Computed values

[HSE06 hybrid DFT] Rb4HfTe4 (space group I-42m, tetragonal): theoretical smallest direct gap = 2.927 eV
[SCAN0] YLuN2 (space group P-3m1, trigonal), +2.4% biaxial strain in the (0001) plane: theoretical smallest direct gap = 2.572 eV
[HSE06 hybrid DFT] Co4P4Se3S (space group R3), +3% biaxial strain in the (11-20) plane, other dimensions held: theoretical smallest direct gap = 1.972 eV, energy relative to the unstrained cell = 27.42 meV/atom, mean in-plane stress, positive in tension = 9.589 GPa
[HSE06+D3(BJ)] Si2HCl5 (space group P21/c, monoclinic), at 0.5 GPa: theoretical smallest direct gap = 6.008 eV, hole mass (harmonic mean over directions) = 2.606 m_e
[DFT-LDA] K3Na2AuO2Te (space group P-4m2, tetragonal): theoretical smallest direct gap = 1.696 eV
[GGA-PBEsol] Cd5Pb2S6Se (space group R3m, rhombohedral): theoretical smallest direct gap = 1.164 eV
[HSE06 hybrid DFT] LiCu3ZrTe4 (space group P-43m, cubic), +2.4% shear strain between [001] and [110]: theoretical smallest direct gap = 2.644 eV, median energy of the optical transitions = 4.975 eV, energy relative to the unstrained cell = 0.715 meV/atom, shear stress = 0.374 GPa
[HSE06 hybrid DFT] Sr2HFBr2 (space group P-4m2, tetragonal): theoretical smallest direct gap = 5.236 eV, hole mass (harmonic mean over directions) = 1.276 m_e
[PBEsol+D3] In2Ga3P5 (space group Cm, monoclinic), on the lattice of In2Ga3As5: theoretical smallest direct gap = 0.427 eV [experiment: Ga0.6In0.4P (alloy, F-43m): optical gap = 1.85 eV (continuous film 3-3.5 nm thick on GaP(111), ion-implanted and annealed, light absorption edge extrapolation)]
[revM06] Pb6Se5Te (space group C2/m, monoclinic), at 2 GPa: theoretical smallest direct gap = 2.044 eV
[HSE06 hybrid DFT] Al3N2P (space group Cmc21, orthorhombic): theoretical smallest direct gap = 3.539 eV
[evGW0@PBEsol] PbZnOTe (space group P63mc, hexagonal): theoretical smallest direct gap = 2.510 eV